| Crystal | System | Method | Remark | Common logarithm of the reaction probability per surface collision from the gas phase at 300 °C, layer blocking not included |
|---|---|---|---|---|
| the reaction HCOOH* → HCO* + OH* on Mo(110) precovered with 6.2 O per nm² | 1.12 nm² cell | harmonic transition-state theory on rev-vdW-DF2 | this method missed its lab check on clean surfaces' barriers; the layer rearranges into a higher form than its reference, and a lower one may exist; any barrier to entering the layer is left out | 0.0 |
| elementary step *(CH₃)₂NNH₂ → *CH₃N(CH₂)NH₂ + *H on Rh(111) in the presence of 1.9 adsorbed MeCp per nm² | 1.57 nm² of surface per periodic cell | harmonic transition-state theory on optB88-vdW//rev-vdW-DF2 | the same calculation in rev-vdW-DF2 missed its lab check on clean surfaces' barriers; any barrier to entering the layer is left out; may be too fast, as any rise to the separated fragments isn't counted | -0.1 |
| CH₃CH(CH₃)OH* → CH₃CH(CH₂)OH* + H* on Ru(0001) precovered with 9.8 O/nm² | 1.02 nm² of surface per periodic cell | harmonic transition-state theory on rev-vdW-DF2 | this method missed its lab check on clean surfaces' barriers; the barrier may be too high, as the path starts above the reactants' lowest state; any barrier to entering the layer is left out; may be too fast, as any rise to the separated fragments isn't counted | -2.3 |
| CH₃CH(CH₃)OH* dissociation to CH₃CH(CH₂)OH* and H* on the Ir(111) surface with 1.9 preadsorbed EtCp ligands per nm² | 1.61 nm² of surface per periodic cell | harmonic transition-state theory on rev-vdW-DF2 | this method missed its lab check on clean surfaces' barriers; any barrier to entering the layer is left out; may be too fast, as any rise to the separated fragments isn't counted | -5.2 |